Computed values

NbIrCuAl in F$\bar{4}$3m, #216 / r2SCAN / mean Bader basin volume V$_{Bader}$ of Nb 12.9 Å³ / mean Bader basin volume V$_{Bader}$ of Ir 25.8 Å³ / mean Bader basin volume V$_{Bader}$ of Cu 13.2 Å³ / mean Bader basin volume V$_{Bader}$ of Al 6.6 Å³
Rh$_{5}$PtZn$_{6}$ in Cmmm, #65 / r2SCAN / mean Bader basin volume V$_{Bader}$ of Rh 16.1 Å³ / mean Bader basin volume V$_{Bader}$ of Pt 18.3 Å³ / mean Bader basin volume V$_{Bader}$ of Zn 10.3 Å³
Sr$_{3}$Ag$_{2}$In$_{4}$ in C2/m, #12 / r2SCAN / mean Bader basin volume V$_{Bader}$ of Sr 20.7 Å³ / mean Bader basin volume V$_{Bader}$ of Ag 31.0 Å³ / mean Bader basin volume V$_{Bader}$ of In 33.2 Å³
CoNi$_{3}$Ga$_{4}$ in I4/mmm, #139 / r2SCAN / mean Bader basin volume V$_{Bader}$ of Co 11.9 Å³ / mean Bader basin volume V$_{Bader}$ of Ni 12.1 Å³ / mean Bader basin volume V$_{Bader}$ of Ga 11.8 Å³
Mg$_{2}$Co$_{5}$B$_{4}$ in Fmmm, #69 / r2SCAN / mean Bader basin volume V$_{Bader}$ of Mg 5.5 Å³ / mean Bader basin volume V$_{Bader}$ of Co 12.6 Å³ / mean Bader basin volume V$_{Bader}$ of B 9.5 Å³
ScMg$_{2}$Zn$_{6}$ in P6/mmm, #191 / r2SCAN / mean Bader basin volume V$_{Bader}$ of Sc 11.7 Å³ / mean Bader basin volume V$_{Bader}$ of Mg 6.4 Å³ / mean Bader basin volume V$_{Bader}$ of Zn 21.0 Å³
beta-BaZn$_{2}$As$_{2}$ / r2SCAN / mean Bader basin volume V$_{Bader}$ of Ba 27.4 Å³ / mean Bader basin volume V$_{Bader}$ of Zn 14.5 Å³ / mean Bader basin volume V$_{Bader}$ of As 29.5 Å³
PdCuZn$_{2}$ in Fm$\bar{3}$m, #225 / r2SCAN / mean Bader basin volume V$_{Bader}$ of Pd 17.1 Å³ / mean Bader basin volume V$_{Bader}$ of Cu 12.6 Å³ / mean Bader basin volume V$_{Bader}$ of Zn 11.7 Å³